DFT results

With revPBE, we obtain for the (001) surface of body-centered cubic columbium (16.5 Å thick) a DOS within ~0.2 eV of E_F of 1.302 states/eV per atom.
With DFT-PBE, we obtain for the (101̄0) surface of epsilon-tantalum(III) nitride (P6̄2m, #189) (15.0 Å thick) a DOS within ~0.2 eV of E_F of 0.343 states/eV per atom.
With DFT-r2SCAN, we obtain for the (100) surface of WRuO4 (Cmmm) (13.6 Å film) a DOS within ~0.2 eV of E_F of 0.555 states/eV per atom.
Calculations on the (0001) surface of 4H hexagonal metallic silver (7.0 Å thick) with DFT-PBEsol yield a DOS within ~0.2 eV of E_F of 0.303 states/eV per atom.
With DFT-r2SCAN, we obtain for the (0001) surface of hexagonal close-packed elemental ruthenium (10.7 Å thick) a DOS within ~0.2 eV of E_F of 1.106 states/eV per atom.
With DFT-PBE, we obtain for the (110) surface of Ag1 Li2 Pd1 (Fm3̄m, #225) (4.2 Å thick) (remark: doubtful) a DOS within ~0.2 eV of E_F of 0.250 states/eV per atom.
With WC, we obtain for the (111) surface of RhAl3 (Pm-3m) (17.7 Å film) a DOS within ~0.2 eV of E_F of 0.278 states/eV per atom.
Calculations on the (100) surface of Ca1 Co1 Mn1 P2 (I4̄m2, #119) (7.6 Å thick) with rev-vdW-DF2 (remark: doubtful) yield a DOS within ~0.2 eV of E_F of 0.755 states/eV per atom.
With DFT-PBE, we obtain for the (110) surface of Ga1 Ni2 Zn1 (P4/mmm, #123) (8.1 Å thick) a DOS within ~0.2 eV of E_F of 0.537 states/eV per atom.
With revPBE, we obtain for the (010) surface of Co1 Fe1 (Cmme, #67) (8.1 Å thick) a DOS within ~0.2 eV of E_F of 1.031 states/eV per atom, a degree of spin polarisation around E_F of -71.03 % and a highest spin magnetic moment among all atomic sites of 2.825 μ_B.
With DFT-PBEsol, we obtain for a (10-10) film of Zn (about 12 Å thick, with Ag for the outermost Zn) a DOS within ~0.2 eV of E_F of 0.341 states/eV per atom.
Calculations on the (100) surface of FeCoNi (I4mm) (6.1 Å film) with BLYP yield a DOS within ~0.2 eV of E_F of 0.995 states/eV per atom, a degree of spin polarisation around E_F of -67.98 % and a highest spin magnetic moment among all atomic sites of 2.949 μ_B.
With DFT-PBEsol, we obtain for Ag2 Cd1 (Immm, #71) a DOS within ~0.2 eV of E_F of 0.303 states/eV per atom.
With DFT-PBEsol, we obtain for the (010) surface of ZrTiNbN3 (Imm2) (6.6 Å film) a DOS within ~0.2 eV of E_F of 0.357 states/eV per atom.
With AM05, we obtain for the (110) surface of HfPdAl (F-43m) (8.7 Å film) a DOS within ~0.2 eV of E_F of 0.990 states/eV per atom.
With DFT-PBE, we obtain for the (001) surface of Bi1 Sn1 (Cmce, #64) (6.5 Å thick) (remark: doubtful) a DOS within ~0.2 eV of E_F of 0.360 states/eV per atom.